DFT results

MoW$_{2}$N$_{3}$ (space group Imm2), Imm2-ordered, unlike-pair fraction 42% / DFT-LDA (remark: doubtful: it includes the strain energy of another functional's geometry) / formation enthalpy: -0.83 eV/atom
YAu2Tl (space group Fm-3m), at 0.5 GPa / PET-OMat-S (machine-learned potential) / atomic volume: 22.2 Å³ per atom